Relaxed structures from a DFT study of these cases:
- a 2-atom Sn cluster on bare wurtzite ZnO(10-10)
- a single Sn adatom on bare wurtzite ZnO(10-10)
- a 3-atom Sn cluster on bare wurtzite ZnO(10-10)
- a 4-atom Sn cluster on bare wurtzite ZnO(10-10)

They can include metastable forms and reference structures, such as a clean host or a free molecule. Learned potentials proposed many of the starting structures, and made any amorphous part.

A slab (O64Sn4Zn64), relaxed in r2SCAN+rVV10 with the first 64 atoms held:
132
Lattice="12.9027 0 0 0 10.3924 0 0 0 27.8" pbc="T T F"
O 1.607 1.972 2
O 4.833 1.972 2
O 8.059 1.972 2
O 11.284 1.972 2
O 1.607 7.168 2
O 4.833 7.168 2
O 8.059 7.168 2
O 11.284 7.168 2
Zn 1.607 0.163 2.344
Zn 4.833 0.163 2.344
Zn 8.059 0.163 2.344
Zn 11.284 0.163 2.344
Zn 1.607 5.359 2.344
Zn 4.833 5.359 2.344
Zn 8.059 5.359 2.344
Zn 11.284 5.359 2.344
Zn 3.22 2.578 2.815
Zn 6.446 2.578 2.815
Zn 9.671 2.578 2.815
Zn 12.897 2.578 2.815
Zn 3.22 7.774 2.815
Zn 6.446 7.774 2.815
Zn 9.671 7.774 2.815
Zn 12.897 7.774 2.815
O 3.22 4.541 2.964
O 6.446 4.541 2.964
O 9.671 4.541 2.964
O 12.897 4.541 2.964
O 3.22 9.737 2.964
O 6.446 9.737 2.964
O 9.671 9.737 2.964
O 12.897 9.737 2.964
O 3.22 1.941 4.765
O 6.446 1.941 4.765
O 9.671 1.941 4.765
O 12.897 1.941 4.765
O 3.22 7.137 4.765
O 6.446 7.137 4.765
O 9.671 7.137 4.765
O 12.897 7.137 4.765
Zn 3.22 5.179 4.878
Zn 6.446 5.179 4.878
Zn 9.671 5.179 4.878
Zn 12.897 5.179 4.878
Zn 3.22 10.376 4.878
Zn 6.446 10.376 4.878
Zn 9.671 10.376 4.878
Zn 12.897 10.376 4.878
Zn 1.607 2.556 5.675
Zn 4.833 2.556 5.675
Zn 8.059 2.556 5.675
Zn 11.284 2.556 5.675
Zn 1.607 7.752 5.675
Zn 4.833 7.752 5.675
Zn 8.059 7.752 5.675
Zn 11.284 7.752 5.675
O 1.607 4.53 5.758
O 4.833 4.53 5.758
O 8.059 4.53 5.758
O 11.284 4.53 5.758
O 1.607 9.726 5.758
O 4.833 9.726 5.758
O 8.059 9.726 5.758
O 11.284 9.726 5.758
O 1.609 1.934 7.549
O 11.283 1.933 7.548
O 4.82 1.949 7.582
O 8.072 1.948 7.582
Zn 1.621 5.166 7.613
Zn 4.848 5.154 7.633
Zn 8.043 5.154 7.633
Zn 11.269 5.166 7.613
O 1.613 7.135 7.563
O 4.83 7.131 7.568
O 8.062 7.131 7.568
O 11.278 7.135 7.562
Zn 1.606 10.359 7.637
Zn 4.832 10.365 7.641
Zn 8.06 10.364 7.641
Zn 11.285 10.359 7.637
Zn 6.446 7.779 8.449
Zn 12.897 7.78 8.441
Zn 3.185 2.558 8.5
Zn 6.446 2.58 8.459
Zn 9.707 2.557 8.501
Zn 12.897 2.567 8.457
O 3.223 4.529 8.521
O 9.667 4.527 8.519
O 12.897 4.537 8.482
Zn 3.217 7.794 8.453
Zn 9.675 7.795 8.454
O 12.897 9.728 8.538
O 6.445 4.544 8.575
O 3.219 9.749 8.558
O 6.446 9.739 8.551
O 9.673 9.749 8.558
O 12.896 1.933 10.3
Zn 12.896 5.162 10.336
O 12.897 7.117 10.346
O 3.157 1.961 10.417
O 6.447 1.953 10.386
O 9.738 1.961 10.417
Zn 3.275 5.164 10.398
Zn 9.615 5.163 10.395
O 3.21 7.129 10.368
O 6.446 7.126 10.369
O 9.681 7.128 10.367
Zn 6.445 5.156 10.531
Zn 3.205 10.376 10.506
Zn 6.447 10.373 10.496
Zn 9.688 10.375 10.508
Zn 12.896 10.36 10.469
Zn 4.805 2.726 11.006
Zn 8.09 2.726 11.006
Zn 1.593 7.924 11.045
Zn 11.298 7.92 11.049
Zn 4.829 7.955 10.975
Zn 8.063 7.954 10.976
O 1.607 4.546 11.204
O 11.282 4.547 11.202
O 4.816 4.552 11.333
O 8.075 4.552 11.333
O 1.595 9.748 11.326
O 11.297 9.745 11.327
O 4.829 9.767 11.305
O 8.064 9.766 11.306
Zn 1.524 2.515 11.353
Zn 11.368 2.515 11.36
Sn 1.674 4.472 13.341
Sn 11.2 4.481 13.338
Sn 12.883 2.129 13.947
Sn 12.894 6.122 14.862

A slab (O64Sn4Zn64), relaxed in r2SCAN+rVV10 with the first 64 atoms held:
132
Lattice="12.9027 0 0 0 10.3924 0 0 0 27.8" pbc="T T F"
O 1.607 1.972 2
O 4.833 1.972 2
O 8.059 1.972 2
O 11.284 1.972 2
O 1.607 7.168 2
O 4.833 7.168 2
O 8.059 7.168 2
O 11.284 7.168 2
Zn 1.607 0.163 2.344
Zn 4.833 0.163 2.344
Zn 8.059 0.163 2.344
Zn 11.284 0.163 2.344
Zn 1.607 5.359 2.344
Zn 4.833 5.359 2.344
Zn 8.059 5.359 2.344
Zn 11.284 5.359 2.344
Zn 3.22 2.578 2.815
Zn 6.446 2.578 2.815
Zn 9.671 2.578 2.815
Zn 12.897 2.578 2.815
Zn 3.22 7.774 2.815
Zn 6.446 7.774 2.815
Zn 9.671 7.774 2.815
Zn 12.897 7.774 2.815
O 3.22 4.541 2.964
O 6.446 4.541 2.964
O 9.671 4.541 2.964
O 12.897 4.541 2.964
O 3.22 9.737 2.964
O 6.446 9.737 2.964
O 9.671 9.737 2.964
O 12.897 9.737 2.964
O 3.22 1.941 4.765
O 6.446 1.941 4.765
O 9.671 1.941 4.765
O 12.897 1.941 4.765
O 3.22 7.137 4.765
O 6.446 7.137 4.765
O 9.671 7.137 4.765
O 12.897 7.137 4.765
Zn 3.22 5.179 4.878
Zn 6.446 5.179 4.878
Zn 9.671 5.179 4.878
Zn 12.897 5.179 4.878
Zn 3.22 10.376 4.878
Zn 6.446 10.376 4.878
Zn 9.671 10.376 4.878
Zn 12.897 10.376 4.878
Zn 1.607 2.556 5.675
Zn 4.833 2.556 5.675
Zn 8.059 2.556 5.675
Zn 11.284 2.556 5.675
Zn 1.607 7.752 5.675
Zn 4.833 7.752 5.675
Zn 8.059 7.752 5.675
Zn 11.284 7.752 5.675
O 1.607 4.53 5.758
O 4.833 4.53 5.758
O 8.059 4.53 5.758
O 11.284 4.53 5.758
O 1.607 9.726 5.758
O 4.833 9.726 5.758
O 8.059 9.726 5.758
O 11.284 9.726 5.758
O 1.593 7.131 7.543
O 4.851 7.127 7.54
O 1.588 1.948 7.562
O 8.054 1.922 7.572
O 11.291 1.928 7.572
O 4.849 1.951 7.56
Zn 1.587 5.172 7.621
Zn 4.851 5.168 7.621
Zn 8.069 5.176 7.635
Zn 11.297 5.169 7.648
O 11.299 7.147 7.586
O 8.027 7.154 7.59
Zn 1.549 10.372 7.599
Zn 4.893 10.377 7.593
Zn 8.047 10.331 7.666
Zn 11.282 10.336 7.66
Zn 3.218 2.596 8.399
Zn 3.227 7.747 8.441
O 3.224 9.72 8.355
Zn 6.454 2.562 8.484
Zn 9.671 2.578 8.451
Zn 12.89 2.582 8.481
O 3.217 4.543 8.513
O 6.452 4.527 8.54
Zn 0.031 7.776 8.509
Zn 6.394 7.79 8.529
Zn 9.664 7.764 8.47
O 0.008 4.544 8.589
O 9.678 4.542 8.55
O 0.006 9.747 8.599
O 9.667 9.729 8.573
O 6.42 9.761 8.621
Zn 3.255 10.29 10.152
O 3.241 1.893 10.284
Zn 3.202 5.294 10.347
O 3.219 7.217 10.292
O 0.02 1.921 10.398
O 6.4 1.896 10.411
O 9.669 1.925 10.371
Zn 6.506 5.256 10.406
O 9.657 7.142 10.402
O 0.055 7.176 10.413
O 6.351 7.207 10.43
Zn 0.009 5.213 10.508
Zn 9.683 5.167 10.51
Zn 0.038 10.328 10.543
Zn 9.656 10.341 10.531
Zn 6.354 10.297 10.589
Zn 4.793 2.715 11.03
Zn 8.037 2.717 10.982
Zn 11.288 2.733 10.992
Zn 8.016 7.923 11.043
Zn 11.301 7.927 11.011
Zn 1.656 2.631 11.063
O 4.828 4.587 11.2
O 1.675 4.518 11.323
O 8.044 4.54 11.27
O 11.311 4.553 11.3
O 1.758 9.815 11.342
O 8.019 9.757 11.339
O 11.303 9.755 11.323
Zn 1.651 7.756 11.442
O 4.653 9.718 11.431
Zn 4.735 7.667 11.6
Sn 3.165 10.17 13
Sn 4.984 5.297 13.333
Sn 2.024 4.625 13.56
Sn 2.84 7.356 13.774

A slab (O64Sn4Zn64), relaxed in r2SCAN+rVV10 with the first 64 atoms held:
132
Lattice="12.9027 0 0 0 10.3924 0 0 0 27.8" pbc="T T F"
O 1.607 1.972 2
O 4.833 1.972 2
O 8.059 1.972 2
O 11.284 1.972 2
O 1.607 7.168 2
O 4.833 7.168 2
O 8.059 7.168 2
O 11.284 7.168 2
Zn 1.607 0.163 2.344
Zn 4.833 0.163 2.344
Zn 8.059 0.163 2.344
Zn 11.284 0.163 2.344
Zn 1.607 5.359 2.344
Zn 4.833 5.359 2.344
Zn 8.059 5.359 2.344
Zn 11.284 5.359 2.344
Zn 3.22 2.578 2.815
Zn 6.446 2.578 2.815
Zn 9.671 2.578 2.815
Zn 12.897 2.578 2.815
Zn 3.22 7.774 2.815
Zn 6.446 7.774 2.815
Zn 9.671 7.774 2.815
Zn 12.897 7.774 2.815
O 3.22 4.541 2.964
O 6.446 4.541 2.964
O 9.671 4.541 2.964
O 12.897 4.541 2.964
O 3.22 9.737 2.964
O 6.446 9.737 2.964
O 9.671 9.737 2.964
O 12.897 9.737 2.964
O 3.22 1.941 4.765
O 6.446 1.941 4.765
O 9.671 1.941 4.765
O 12.897 1.941 4.765
O 3.22 7.137 4.765
O 6.446 7.137 4.765
O 9.671 7.137 4.765
O 12.897 7.137 4.765
Zn 3.22 5.179 4.878
Zn 6.446 5.179 4.878
Zn 9.671 5.179 4.878
Zn 12.897 5.179 4.878
Zn 3.22 10.376 4.878
Zn 6.446 10.376 4.878
Zn 9.671 10.376 4.878
Zn 12.897 10.376 4.878
Zn 1.607 2.556 5.675
Zn 4.833 2.556 5.675
Zn 8.059 2.556 5.675
Zn 11.284 2.556 5.675
Zn 1.607 7.752 5.675
Zn 4.833 7.752 5.675
Zn 8.059 7.752 5.675
Zn 11.284 7.752 5.675
O 1.607 4.53 5.758
O 4.833 4.53 5.758
O 8.059 4.53 5.758
O 11.284 4.53 5.758
O 1.607 9.726 5.758
O 4.833 9.726 5.758
O 8.059 9.726 5.758
O 11.284 9.726 5.758
O 1.618 1.937 7.544
O 11.272 1.937 7.544
O 4.811 1.941 7.59
O 8.079 1.941 7.59
Zn 4.846 5.15 7.637
Zn 1.648 5.169 7.609
Zn 8.046 5.151 7.637
Zn 11.244 5.169 7.61
O 1.634 7.141 7.558
O 4.827 7.136 7.574
O 8.064 7.137 7.575
O 11.256 7.14 7.557
Zn 1.637 10.372 7.61
Zn 11.253 10.372 7.61
Zn 4.822 10.359 7.661
Zn 8.068 10.359 7.661
Zn 12.897 2.616 8.414
O 12.897 4.574 8.443
Zn 12.895 7.734 8.409
Zn 3.18 2.558 8.534
Zn 6.445 2.567 8.473
Zn 9.71 2.558 8.533
O 3.229 4.53 8.539
O 9.663 4.53 8.539
Zn 3.223 7.795 8.469
Zn 6.446 7.779 8.454
Zn 9.668 7.796 8.472
O 12.896 9.694 8.454
O 6.446 4.534 8.56
O 6.445 9.741 8.575
O 3.195 9.755 8.624
O 9.695 9.755 8.623
Zn 12.893 0.094 10.205
O 12.896 2.002 10.245
Zn 12.901 5.094 10.323
O 12.894 7.09 10.302
O 6.444 1.945 10.406
O 3.127 1.954 10.45
O 9.761 1.954 10.448
Zn 3.265 5.15 10.434
Zn 9.628 5.15 10.434
O 3.205 7.143 10.389
O 6.446 7.13 10.375
O 9.685 7.144 10.391
Zn 6.448 5.146 10.515
Zn 6.444 10.37 10.533
Zn 3.166 0 10.565
Zn 9.724 0 10.565
Zn 4.789 2.716 11.032
Zn 8.099 2.716 11.03
Zn 4.837 7.944 11.001
Zn 8.054 7.946 11.002
Zn 1.573 7.828 11.07
Zn 11.316 7.818 11.091
O 1.609 4.559 11.226
O 11.288 4.563 11.225
O 4.829 4.548 11.316
O 8.066 4.547 11.318
O 4.796 9.762 11.329
O 8.093 9.763 11.329
O 1.441 9.716 11.389
O 11.447 9.712 11.389
Zn 1.511 2.546 11.462
Zn 11.376 2.55 11.459
Sn 12.893 9.768 13.082
Sn 1.529 4.773 13.415
Sn 11.396 4.814 13.407
Sn 12.885 2.24 13.711

A slab (O64Sn4Zn64), relaxed in r2SCAN+rVV10 with the first 64 atoms held:
132
Lattice="12.9027 0 0 0 10.3924 0 0 0 27.8" pbc="T T F"
O 1.607 1.972 2
O 4.833 1.972 2
O 8.059 1.972 2
O 11.284 1.972 2
O 1.607 7.168 2
O 4.833 7.168 2
O 8.059 7.168 2
O 11.284 7.168 2
Zn 1.607 0.163 2.344
Zn 4.833 0.163 2.344
Zn 8.059 0.163 2.344
Zn 11.284 0.163 2.344
Zn 1.607 5.359 2.344
Zn 4.833 5.359 2.344
Zn 8.059 5.359 2.344
Zn 11.284 5.359 2.344
Zn 3.22 2.578 2.815
Zn 6.446 2.578 2.815
Zn 9.671 2.578 2.815
Zn 12.897 2.578 2.815
Zn 3.22 7.774 2.815
Zn 6.446 7.774 2.815
Zn 9.671 7.774 2.815
Zn 12.897 7.774 2.815
O 3.22 4.541 2.964
O 6.446 4.541 2.964
O 9.671 4.541 2.964
O 12.897 4.541 2.964
O 3.22 9.737 2.964
O 6.446 9.737 2.964
O 9.671 9.737 2.964
O 12.897 9.737 2.964
O 3.22 1.941 4.765
O 6.446 1.941 4.765
O 9.671 1.941 4.765
O 12.897 1.941 4.765
O 3.22 7.137 4.765
O 6.446 7.137 4.765
O 9.671 7.137 4.765
O 12.897 7.137 4.765
Zn 3.22 5.179 4.878
Zn 6.446 5.179 4.878
Zn 9.671 5.179 4.878
Zn 12.897 5.179 4.878
Zn 3.22 10.376 4.878
Zn 6.446 10.376 4.878
Zn 9.671 10.376 4.878
Zn 12.897 10.376 4.878
Zn 1.607 2.556 5.675
Zn 4.833 2.556 5.675
Zn 8.059 2.556 5.675
Zn 11.284 2.556 5.675
Zn 1.607 7.752 5.675
Zn 4.833 7.752 5.675
Zn 8.059 7.752 5.675
Zn 11.284 7.752 5.675
O 1.607 4.53 5.758
O 4.833 4.53 5.758
O 8.059 4.53 5.758
O 11.284 4.53 5.758
O 1.607 9.726 5.758
O 4.833 9.726 5.758
O 8.059 9.726 5.758
O 11.284 9.726 5.758
O 1.612 1.937 7.565
O 4.829 1.937 7.565
O 8.051 1.937 7.56
O 11.292 1.937 7.56
Zn 1.612 5.172 7.634
Zn 4.828 5.172 7.634
Zn 8.061 5.176 7.616
Zn 11.282 5.176 7.616
O 1.585 7.142 7.58
O 4.855 7.142 7.58
O 8.068 7.135 7.555
O 11.274 7.135 7.555
Zn 1.614 10.346 7.641
Zn 4.827 10.346 7.642
Zn 8.046 10.35 7.633
Zn 11.296 10.35 7.633
Zn 3.22 2.593 8.445
Zn 9.672 2.522 8.451
Zn 6.444 2.558 8.453
Zn 12.899 2.558 8.453
O 6.455 4.526 8.536
O 9.672 4.492 8.518
O 12.887 4.526 8.536
Zn 3.22 7.766 8.454
Zn 6.49 7.794 8.494
Zn 9.671 7.824 8.481
Zn 12.852 7.794 8.494
O 0.001 9.753 8.549
O 6.44 9.753 8.55
O 9.671 9.782 8.524
O 3.22 4.554 8.571
O 3.22 9.728 8.553
Zn 9.673 5.26 10.314
O 9.671 7.169 10.307
O 3.22 1.944 10.359
O 6.462 1.934 10.381
O 9.671 1.912 10.386
O 12.881 1.934 10.381
Zn 0.055 5.217 10.395
Zn 6.385 5.217 10.395
O 3.22 7.14 10.383
O 6.491 7.159 10.39
O 12.851 7.158 10.39
Zn 3.22 5.176 10.534
Zn 6.478 10.319 10.508
Zn 9.671 10.261 10.492
Zn 12.866 10.319 10.507
Zn 3.22 10.36 10.497
Zn 1.604 2.735 10.986
Zn 4.837 2.735 10.986
Zn 8.072 2.688 11.031
Zn 11.271 2.687 11.032
Zn 1.582 7.954 10.986
Zn 4.857 7.954 10.986
O 1.583 4.553 11.323
O 4.857 4.553 11.322
O 8.073 4.578 11.282
O 11.271 4.577 11.283
O 8.064 9.682 11.305
O 11.279 9.683 11.303
O 1.606 9.771 11.311
O 4.835 9.771 11.311
Zn 8.104 7.788 11.421
Zn 11.238 7.788 11.422
Sn 8.018 5.49 13.254
Sn 11.337 5.493 13.257
Sn 9.669 7.864 13.828
Sn 9.671 4.23 15.132

A slab (O64Sn4Zn64), relaxed in PBEsol with the first 64 atoms held:
132
Lattice="12.9027 0 0 0 10.3924 0 0 0 27.8" pbc="T T F"
O 1.607 1.972 2
O 4.833 1.972 2
O 8.059 1.972 2
O 11.284 1.972 2
O 1.607 7.168 2
O 4.833 7.168 2
O 8.059 7.168 2
O 11.284 7.168 2
Zn 1.607 0.163 2.344
Zn 4.833 0.163 2.344
Zn 8.059 0.163 2.344
Zn 11.284 0.163 2.344
Zn 1.607 5.359 2.344
Zn 4.833 5.359 2.344
Zn 8.059 5.359 2.344
Zn 11.284 5.359 2.344
Zn 3.22 2.578 2.815
Zn 6.446 2.578 2.815
Zn 9.671 2.578 2.815
Zn 12.897 2.578 2.815
Zn 3.22 7.774 2.815
Zn 6.446 7.774 2.815
Zn 9.671 7.774 2.815
Zn 12.897 7.774 2.815
O 3.22 4.541 2.964
O 6.446 4.541 2.964
O 9.671 4.541 2.964
O 12.897 4.541 2.964
O 3.22 9.737 2.964
O 6.446 9.737 2.964
O 9.671 9.737 2.964
O 12.897 9.737 2.964
O 3.22 1.941 4.765
O 6.446 1.941 4.765
O 9.671 1.941 4.765
O 12.897 1.941 4.765
O 3.22 7.137 4.765
O 6.446 7.137 4.765
O 9.671 7.137 4.765
O 12.897 7.137 4.765
Zn 3.22 5.179 4.878
Zn 6.446 5.179 4.878
Zn 9.671 5.179 4.878
Zn 12.897 5.179 4.878
Zn 3.22 10.376 4.878
Zn 6.446 10.376 4.878
Zn 9.671 10.376 4.878
Zn 12.897 10.376 4.878
Zn 1.607 2.556 5.675
Zn 4.833 2.556 5.675
Zn 8.059 2.556 5.675
Zn 11.284 2.556 5.675
Zn 1.607 7.752 5.675
Zn 4.833 7.752 5.675
Zn 8.059 7.752 5.675
Zn 11.284 7.752 5.675
O 1.607 4.53 5.758
O 4.833 4.53 5.758
O 8.059 4.53 5.758
O 11.284 4.53 5.758
O 1.607 9.726 5.758
O 4.833 9.726 5.758
O 8.059 9.726 5.758
O 11.284 9.726 5.758
O 1.594 7.133 7.55
O 4.851 7.128 7.546
O 1.588 1.948 7.567
O 8.055 1.923 7.576
O 11.291 1.929 7.577
O 4.849 1.951 7.566
Zn 1.587 5.172 7.625
Zn 4.849 5.168 7.625
Zn 8.072 5.175 7.638
O 11.299 7.146 7.59
O 8.027 7.153 7.594
Zn 1.549 10.37 7.603
Zn 4.892 10.375 7.598
Zn 11.295 5.168 7.652
Zn 8.049 10.33 7.668
Zn 11.281 10.336 7.663
Zn 3.217 2.597 8.406
O 3.223 9.717 8.37
Zn 6.455 2.564 8.488
Zn 9.671 2.578 8.458
Zn 12.89 2.583 8.488
O 3.216 4.546 8.532
Zn 3.227 7.743 8.455
Zn 0.028 7.775 8.516
Zn 6.396 7.788 8.537
Zn 9.664 7.765 8.476
O 0.007 4.547 8.603
O 6.452 4.531 8.554
O 9.679 4.543 8.569
O 0.005 9.748 8.61
O 9.667 9.731 8.586
O 6.422 9.76 8.63
Zn 3.252 10.289 10.168
O 3.239 1.892 10.298
O 3.22 7.214 10.314
O 0.018 1.924 10.413
O 6.407 1.898 10.422
O 9.671 1.925 10.384
Zn 3.2 5.291 10.373
Zn 6.516 5.258 10.421
O 9.657 7.139 10.412
O 0.051 7.177 10.429
O 6.351 7.207 10.448
Zn 9.684 5.167 10.533
Zn 12.901 5.214 10.523
Zn 9.656 10.343 10.547
Zn 0.027 10.333 10.554
Zn 6.366 10.303 10.597
Zn 4.796 2.718 11.025
Zn 8.04 2.737 10.973
Zn 11.286 2.754 10.984
Zn 8.02 7.94 11.034
Zn 11.295 7.947 11
Zn 1.656 2.64 11.069
O 4.835 4.588 11.223
O 8.045 4.552 11.316
O 11.311 4.564 11.348
O 1.665 4.525 11.357
Zn 1.648 7.762 11.447
O 4.665 9.726 11.441
O 1.747 9.812 11.355
O 8.023 9.766 11.372
O 11.3 9.766 11.355
Zn 4.739 7.679 11.614
Sn 3.165 10.18 13.011
Sn 4.99 5.308 13.348
Sn 2.043 4.621 13.585
Sn 2.847 7.363 13.774

A slab (O64Sn4Zn64), relaxed in rev-vdW-DF2 with the first 64 atoms held:
132
Lattice="12.9027 0 0 0 10.3924 0 0 0 27.8" pbc="T T F"
O 1.607 1.972 2
O 4.833 1.972 2
O 8.059 1.972 2
O 11.284 1.972 2
O 1.607 7.168 2
O 4.833 7.168 2
O 8.059 7.168 2
O 11.284 7.168 2
Zn 1.607 0.163 2.344
Zn 4.833 0.163 2.344
Zn 8.059 0.163 2.344
Zn 11.284 0.163 2.344
Zn 1.607 5.359 2.344
Zn 4.833 5.359 2.344
Zn 8.059 5.359 2.344
Zn 11.284 5.359 2.344
Zn 3.22 2.578 2.815
Zn 6.446 2.578 2.815
Zn 9.671 2.578 2.815
Zn 12.897 2.578 2.815
Zn 3.22 7.774 2.815
Zn 6.446 7.774 2.815
Zn 9.671 7.774 2.815
Zn 12.897 7.774 2.815
O 3.22 4.541 2.964
O 6.446 4.541 2.964
O 9.671 4.541 2.964
O 12.897 4.541 2.964
O 3.22 9.737 2.964
O 6.446 9.737 2.964
O 9.671 9.737 2.964
O 12.897 9.737 2.964
O 3.22 1.941 4.765
O 6.446 1.941 4.765
O 9.671 1.941 4.765
O 12.897 1.941 4.765
O 3.22 7.137 4.765
O 6.446 7.137 4.765
O 9.671 7.137 4.765
O 12.897 7.137 4.765
Zn 3.22 5.179 4.878
Zn 6.446 5.179 4.878
Zn 9.671 5.179 4.878
Zn 12.897 5.179 4.878
Zn 3.22 10.376 4.878
Zn 6.446 10.376 4.878
Zn 9.671 10.376 4.878
Zn 12.897 10.376 4.878
Zn 1.607 2.556 5.675
Zn 4.833 2.556 5.675
Zn 8.059 2.556 5.675
Zn 11.284 2.556 5.675
Zn 1.607 7.752 5.675
Zn 4.833 7.752 5.675
Zn 8.059 7.752 5.675
Zn 11.284 7.752 5.675
O 1.607 4.53 5.758
O 4.833 4.53 5.758
O 8.059 4.53 5.758
O 11.284 4.53 5.758
O 1.607 9.726 5.758
O 4.833 9.726 5.758
O 8.059 9.726 5.758
O 11.284 9.726 5.758
O 1.587 1.947 7.583
O 4.852 1.948 7.582
O 8.058 1.925 7.597
O 11.291 1.931 7.599
Zn 1.585 5.161 7.649
Zn 4.852 5.159 7.647
O 1.592 7.132 7.573
O 4.851 7.129 7.57
O 8.029 7.156 7.619
O 11.302 7.151 7.616
Zn 1.548 10.357 7.626
Zn 4.894 10.36 7.622
Zn 8.072 5.168 7.665
Zn 11.288 5.163 7.675
Zn 8.051 10.322 7.694
Zn 11.28 10.328 7.688
O 3.223 9.702 8.413
Zn 3.218 2.582 8.456
Zn 6.454 2.55 8.544
Zn 9.673 2.567 8.52
Zn 12.893 2.566 8.546
Zn 3.225 7.713 8.525
Zn 9.666 7.755 8.54
O 0.002 4.545 8.649
O 3.218 4.545 8.582
O 6.451 4.531 8.613
O 9.677 4.546 8.634
Zn 0.033 7.763 8.585
Zn 6.396 7.772 8.6
O 9.668 9.735 8.649
O 0.004 9.749 8.667
O 6.424 9.759 8.688
Zn 3.245 10.246 10.228
O 3.237 1.872 10.347
Zn 3.211 5.271 10.443
O 3.222 7.209 10.408
O 0.024 1.926 10.487
O 6.414 1.903 10.491
O 9.674 1.93 10.465
Zn 6.496 5.234 10.502
O 9.663 7.143 10.493
O 0.068 7.178 10.518
O 6.347 7.199 10.531
Zn 9.684 5.16 10.621
Zn 12.897 5.202 10.577
Zn 0.027 10.323 10.628
Zn 9.657 10.335 10.632
Zn 6.372 10.297 10.671
Zn 8.043 2.726 11.123
Zn 11.294 2.734 11.136
Zn 1.673 2.606 11.21
Zn 4.784 2.668 11.165
Zn 8.017 7.913 11.182
Zn 11.308 7.922 11.158
O 1.662 4.516 11.44
O 4.824 4.559 11.357
O 8.037 4.559 11.436
O 11.318 4.566 11.469
O 4.66 9.748 11.543
O 1.749 9.807 11.46
O 8.022 9.759 11.49
O 11.303 9.763 11.476
Zn 1.663 7.736 11.612
Zn 4.742 7.682 11.739
Sn 3.158 10.294 13.101
Sn 4.947 5.244 13.514
Sn 1.888 4.738 13.687
Sn 2.936 7.453 13.988

A slab (O64Sn4Zn64), relaxed in PBEsol with the first 64 atoms held:
132
Lattice="12.9027 0 0 0 10.3924 0 0 0 27.8" pbc="T T F"
O 1.607 1.972 2
O 4.833 1.972 2
O 8.059 1.972 2
O 11.284 1.972 2
O 1.607 7.168 2
O 4.833 7.168 2
O 8.059 7.168 2
O 11.284 7.168 2
Zn 1.607 0.163 2.344
Zn 4.833 0.163 2.344
Zn 8.059 0.163 2.344
Zn 11.284 0.163 2.344
Zn 1.607 5.359 2.344
Zn 4.833 5.359 2.344
Zn 8.059 5.359 2.344
Zn 11.284 5.359 2.344
Zn 3.22 2.578 2.815
Zn 6.446 2.578 2.815
Zn 9.671 2.578 2.815
Zn 12.897 2.578 2.815
Zn 3.22 7.774 2.815
Zn 6.446 7.774 2.815
Zn 9.671 7.774 2.815
Zn 12.897 7.774 2.815
O 3.22 4.541 2.964
O 6.446 4.541 2.964
O 9.671 4.541 2.964
O 12.897 4.541 2.964
O 3.22 9.737 2.964
O 6.446 9.737 2.964
O 9.671 9.737 2.964
O 12.897 9.737 2.964
O 3.22 1.941 4.765
O 6.446 1.941 4.765
O 9.671 1.941 4.765
O 12.897 1.941 4.765
O 3.22 7.137 4.765
O 6.446 7.137 4.765
O 9.671 7.137 4.765
O 12.897 7.137 4.765
Zn 3.22 5.179 4.878
Zn 6.446 5.179 4.878
Zn 9.671 5.179 4.878
Zn 12.897 5.179 4.878
Zn 3.22 10.376 4.878
Zn 6.446 10.376 4.878
Zn 9.671 10.376 4.878
Zn 12.897 10.376 4.878
Zn 1.607 2.556 5.675
Zn 4.833 2.556 5.675
Zn 8.059 2.556 5.675
Zn 11.284 2.556 5.675
Zn 1.607 7.752 5.675
Zn 4.833 7.752 5.675
Zn 8.059 7.752 5.675
Zn 11.284 7.752 5.675
O 1.607 4.53 5.758
O 4.833 4.53 5.758
O 8.059 4.53 5.758
O 11.284 4.53 5.758
O 1.607 9.726 5.758
O 4.833 9.726 5.758
O 8.059 9.726 5.758
O 11.284 9.726 5.758
O 1.61 1.936 7.569
O 4.83 1.936 7.569
O 8.052 1.938 7.565
O 11.29 1.938 7.565
Zn 1.611 5.17 7.639
Zn 4.829 5.17 7.639
Zn 8.062 5.175 7.623
Zn 11.281 5.175 7.623
O 1.585 7.141 7.583
O 4.855 7.141 7.583
O 8.068 7.136 7.557
O 11.275 7.136 7.557
Zn 1.611 10.344 7.647
Zn 4.828 10.344 7.647
Zn 8.047 10.35 7.637
Zn 11.295 10.35 7.637
Zn 9.671 2.526 8.463
Zn 3.22 2.592 8.451
Zn 6.444 2.559 8.462
Zn 12.898 2.559 8.462
O 9.671 4.497 8.539
Zn 3.22 7.766 8.459
Zn 6.489 7.793 8.5
Zn 9.671 7.82 8.489
Zn 12.853 7.793 8.5
O 9.671 9.781 8.536
O 6.457 4.529 8.553
O 12.886 4.529 8.553
O 3.22 4.554 8.58
O 3.22 9.73 8.563
O 6.442 9.754 8.563
O 12.901 9.754 8.564
Zn 9.67 5.264 10.344
O 9.671 7.174 10.316
O 3.22 1.94 10.37
O 6.461 1.929 10.395
O 9.672 1.909 10.404
O 12.881 1.929 10.395
Zn 0.056 5.217 10.419
Zn 6.384 5.216 10.418
O 3.22 7.137 10.393
O 6.489 7.159 10.4
O 12.854 7.159 10.4
Zn 3.22 5.175 10.547
Zn 6.48 10.315 10.528
Zn 9.671 10.255 10.505
Zn 12.862 10.315 10.528
Zn 3.22 10.358 10.513
Zn 1.605 2.748 10.977
Zn 4.835 2.749 10.977
Zn 8.07 2.705 11.024
Zn 11.273 2.706 11.024
Zn 1.586 7.969 10.976
Zn 4.855 7.968 10.976
O 8.073 4.583 11.329
O 11.27 4.584 11.328
O 8.067 9.691 11.338
O 11.276 9.69 11.338
O 1.605 9.779 11.339
O 4.835 9.778 11.339
O 1.586 4.559 11.351
O 4.855 4.56 11.352
Zn 8.098 7.79 11.438
Zn 11.245 7.788 11.436
Sn 8.017 5.596 13.274
Sn 11.315 5.595 13.273
Sn 9.674 8.017 13.78
Sn 9.67 4.514 15.248
